DFT results

O₃ on an otherwise clean Cu(100) surface, 0.99 intact molecules per nm²; r2SCAN+rVV10 (remark: at best metastable, as a reacted form is lower in r2SCAN+rVV10); shortest bond from adsorbate O to surface Cu 1.95 Å; largest change in O-O bond length on adsorption 0.178 Å